Simulation summary

According to r²SCAN, PtCo2La5 in I4/mcm, No. 140 has an orbital-resolved DOS at EF for La 5d (eV⁻¹ per La atom) of 0.82, an orbital-resolved DOS at EF for La 4f (eV⁻¹ per La atom) of 0.094, an orbital-resolved DOS at EF for Co 3d (eV⁻¹ per Co atom) of 0.40 and an orbital-resolved DOS at EF for Pt 5d (eV⁻¹ per Pt atom) of 0.099.
At the r²SCAN level, FeBiSe in P2_1/c, No. 14 shows an orbital-resolved DOS at EF for Bi 6s (eV⁻¹ per Bi atom) of 0.016, an orbital-resolved DOS at EF for Bi 6p (eV⁻¹ per Bi atom) of 0.32, an orbital-resolved DOS at EF for Fe 3d (eV⁻¹ per Fe atom) of 0.76 and an orbital-resolved DOS at EF for Se 4p (eV⁻¹ per Se atom) of 0.10.
According to r²SCAN, AlZnSr in Cmce, No. 64 has an orbital-resolved DOS at EF for Sr 4d (eV⁻¹ per Sr atom) of 0.68, an orbital-resolved DOS at EF for Zn 3d (eV⁻¹ per Zn atom) of 0.010 and an orbital-resolved DOS at EF for Al 3p (eV⁻¹ per Al atom) of 0.86.
At the r²SCAN level, LaAg3Ga2 in C2/m shows an orbital-resolved DOS at EF for La 5d (eV⁻¹ per La atom) of 1.04, an orbital-resolved DOS at EF for La 4f (eV⁻¹ per La atom) of 0.10, an orbital-resolved DOS at EF for Ag 4d (eV⁻¹ per Ag atom) of 0.083, an orbital-resolved DOS at EF for Ga 4s (eV⁻¹ per Ga atom) of 0.043 and an orbital-resolved DOS at EF for Ga 4p (eV⁻¹ per Ga atom) of 0.69.
According to r²SCAN, Rh2CoFe in I-4m2, No. 119 has an orbital-resolved DOS at EF for Fe 3d (eV⁻¹ per Fe atom) of 0.53, an orbital-resolved DOS at EF for Co 3d (eV⁻¹ per Co atom) of 0.65 and an orbital-resolved DOS at EF for Rh 4d (eV⁻¹ per Rh atom) of 0.68.
According to r²SCAN, AlAu8Ag2 in C2/m, No. 12 has an orbital-resolved DOS at EF for Ag 4d (eV⁻¹ per Ag atom) of 0.049, an orbital-resolved DOS at EF for Au 5d (eV⁻¹ per Au atom) of 0.080 and an orbital-resolved DOS at EF for Al 3p (eV⁻¹ per Al atom) of 0.38.
At the r²SCAN level, NiYSi in Pnma, No. 62 shows an orbital-resolved DOS at EF for Y 4d (eV⁻¹ per Y atom) of 0.52, an orbital-resolved DOS at EF for Ni 3d (eV⁻¹ per Ni atom) of 0.59 and an orbital-resolved DOS at EF for Si 3p (eV⁻¹ per Si atom) of 0.42.
At the r2SCAN+rVV10 level, La4Te3S in R-3m shows an orbital-resolved DOS at EF for La 5d (eV⁻¹ per La atom) of 0.79, an orbital-resolved DOS at EF for La 4f (eV⁻¹ per La atom) of 0.18, an orbital-resolved DOS at EF for Te 5s (eV⁻¹ per Te atom) of 0.004, an orbital-resolved DOS at EF for Te 5p (eV⁻¹ per Te atom) of 0.063 and an orbital-resolved DOS at EF for S 3p (eV⁻¹ per S atom) of 0.040.
According to r²SCAN, WTi5 in P-62m, No. 189 has an orbital-resolved DOS at EF for Ti 3d (eV⁻¹ per Ti atom) of 1.30 and an orbital-resolved DOS at EF for W 5d (eV⁻¹ per W atom) of 0.92.
According to r²SCAN, TlAg6O11N in Fmm2, No. 42 has an orbital-resolved DOS at EF for Tl 6s (eV⁻¹ per Tl atom) of 0.00, an orbital-resolved DOS at EF for Tl 6p (eV⁻¹ per Tl atom) of 0.071, an orbital-resolved DOS at EF for Ag 4d (eV⁻¹ per Ag atom) of 0.58, an orbital-resolved DOS at EF for N 2p (eV⁻¹ per N atom) of 0.007 and an orbital-resolved DOS at EF for O 2p (eV⁻¹ per O atom) of 0.41.
According to r²SCAN, PdAc2LiO6 in P2_1/c, No. 14 has an orbital-resolved DOS at EF for Pd 4d (eV⁻¹ per Pd atom) of 1.70, an orbital-resolved DOS at EF for Ac 6d (eV⁻¹ per Ac atom) of 0.11, an orbital-resolved DOS at EF for Ac 5f (eV⁻¹ per Ac atom) of 0.060 and an orbital-resolved DOS at EF for O 2p (eV⁻¹ per O atom) of 0.69.
At the r²SCAN level, PdAl3 in P21/m shows an orbital-resolved DOS at EF for Pd 4d (eV⁻¹ per Pd atom) of 0.14 and an orbital-resolved DOS at EF for Al 3p (eV⁻¹ per Al atom) of 0.20.
According to r²SCAN, CuPt2Zr in P4/mmm, No. 123 has an orbital-resolved DOS at EF for Zr 4d (eV⁻¹ per Zr atom) of 0.35, an orbital-resolved DOS at EF for Pt 5d (eV⁻¹ per Pt atom) of 0.11 and an orbital-resolved DOS at EF for Cu 3d (eV⁻¹ per Cu atom) of 0.031.
At the r²SCAN level, Ga2Pt4MgLa in R-3m, No. 166 shows an orbital-resolved DOS at EF for La 5d (eV⁻¹ per La atom) of 0.54, an orbital-resolved DOS at EF for La 4f (eV⁻¹ per La atom) of 0.080, an orbital-resolved DOS at EF for Pt 5d (eV⁻¹ per Pt atom) of 0.19, an orbital-resolved DOS at EF for Ga 4s (eV⁻¹ per Ga atom) of 0.060 and an orbital-resolved DOS at EF for Ga 4p (eV⁻¹ per Ga atom) of 0.36.
At the r²SCAN level, LaCuGa in C2/m shows an orbital-resolved DOS at EF for La 5d (eV⁻¹ per La atom) of 0.84, an orbital-resolved DOS at EF for La 4f (eV⁻¹ per La atom) of 0.10, an orbital-resolved DOS at EF for Cu 3d (eV⁻¹ per Cu atom) of 0.11, an orbital-resolved DOS at EF for Ga 4s (eV⁻¹ per Ga atom) of 0.027 and an orbital-resolved DOS at EF for Ga 4p (eV⁻¹ per Ga atom) of 0.61.
According to r²SCAN, Fe6ZrYB4 in Pmmm, No. 47 has an orbital-resolved DOS at EF for Y 4d (eV⁻¹ per Y atom) of 0.18, an orbital-resolved DOS at EF for Zr 4d (eV⁻¹ per Zr atom) of 0.34, an orbital-resolved DOS at EF for Fe 3d (eV⁻¹ per Fe atom) of 0.75 and an orbital-resolved DOS at EF for B 2p (eV⁻¹ per B atom) of 0.12.
At the r²SCAN level, CuNi15V4 in P4/mmm, No. 123 shows an orbital-resolved DOS at EF for V 3d (eV⁻¹ per V atom) of 1.35, an orbital-resolved DOS at EF for Ni 3d (eV⁻¹ per Ni atom) of 0.41 and an orbital-resolved DOS at EF for Cu 3d (eV⁻¹ per Cu atom) of 0.29.
According to r²SCAN, Au3Pd2Y3 in P-62m, No. 189 has an orbital-resolved DOS at EF for Y 4d (eV⁻¹ per Y atom) of 1.00, an orbital-resolved DOS at EF for Pd 4d (eV⁻¹ per Pd atom) of 0.12 and an orbital-resolved DOS at EF for Au 5d (eV⁻¹ per Au atom) of 0.071.
At the r²SCAN level, Pd12PtZn3 in P4/mmm shows an orbital-resolved DOS at EF for Pd 4d (eV⁻¹ per Pd atom) of 1.31, an orbital-resolved DOS at EF for Pt 5d (eV⁻¹ per Pt atom) of 1.74 and an orbital-resolved DOS at EF for Zn 3d (eV⁻¹ per Zn atom) of 0.015.
According to r²SCAN, InAuPd3 in Cmcm, No. 63 has an orbital-resolved DOS at EF for Pd 4d (eV⁻¹ per Pd atom) of 0.37, an orbital-resolved DOS at EF for Au 5d (eV⁻¹ per Au atom) of 0.097, an orbital-resolved DOS at EF for In 5s (eV⁻¹ per In atom) of 0.14 and an orbital-resolved DOS at EF for In 5p (eV⁻¹ per In atom) of 0.31.
At the r²SCAN level, Sn2AgCa8 in C2/m, No. 12 shows an orbital-resolved DOS at EF for Ca 3d (eV⁻¹ per Ca atom) of 0.43, an orbital-resolved DOS at EF for Ag 4d (eV⁻¹ per Ag atom) of 0.056, an orbital-resolved DOS at EF for Sn 5s (eV⁻¹ per Sn atom) of 0.010 and an orbital-resolved DOS at EF for Sn 5p (eV⁻¹ per Sn atom) of 0.13.
At the r²SCAN level, Rh7Y4P6 in Im-3m, No. 229 shows an orbital-resolved DOS at EF for Y 4d (eV⁻¹ per Y atom) of 0.26, an orbital-resolved DOS at EF for Rh 4d (eV⁻¹ per Rh atom) of 0.54 and an orbital-resolved DOS at EF for P 3p (eV⁻¹ per P atom) of 0.25.
At the r²SCAN level, AlNi6Cr in P4/mmm, No. 123 shows an orbital-resolved DOS at EF for Cr 3d (eV⁻¹ per Cr atom) of 1.15, an orbital-resolved DOS at EF for Ni 3d (eV⁻¹ per Ni atom) of 0.91 and an orbital-resolved DOS at EF for Al 3p (eV⁻¹ per Al atom) of 0.15.
At the r²SCAN level, Au2Cu5Rh in I4/mmm, No. 139 shows an orbital-resolved DOS at EF for Rh 4d (eV⁻¹ per Rh atom) of 0.67, an orbital-resolved DOS at EF for Cu 3d (eV⁻¹ per Cu atom) of 0.090 and an orbital-resolved DOS at EF for Au 5d (eV⁻¹ per Au atom) of 0.043.